Computed values

Na3MoN3 in Cc by DFT-r2SCAN (remark: without LO-TO splitting) -> ω_max(Γ) 954 1/cm